Calculated properties

DFT (PBEsol) predicts that a (100)-oriented Ti5In2Sb surface in I4/mmm, no. 139 (10.4 Å film) has a WF of 4.1 eV.

r2SCAN+SOC predicts that the (311) surface of L12 Pt3Ag in Pm-3m (4.8 Å film) has a WF of 5.4 eV.

r2SCAN meta-GGA predicts that a (110)-oriented Ca5Ag4Zn surface in P4/mmm, no. 123 (10.3 Å film) has a WF of 2.9 eV.

DFT (PBEsol) gives a (100)-oriented KAgF3 surface in Pnma, no. 62 (6.2 Å film) a WF of 6.1 eV.

HISS predicts that a (11-20) film of HgSnBi2 (about 9 Å thick ({110} on the underlying cubic axes), with Zn for the outermost Hg) has a WF of 4.6 eV.

SOGGA predicts that the (110) surface of SrCd2 in Imma (8.5 Å film) has a WF of 3.0 eV.

r2SCAN+SOC predicts that a (100)-oriented Pt7Ag5 surface in P2/m, no. 10 (5.9 Å film) has a WF of 5.2 eV.

AM05 predicts that the (11-20) surface of SrCaNiZn in R3m (4.2 Å film) has a WF of 1.6 eV.